Computed values

At the PBE+D3(BJ) level, InGaS2 [#187] (at 0.5 GPa) (remark: doubtful) shows a one-third of the trace of the high-frequency dielectric tensor of 6.953.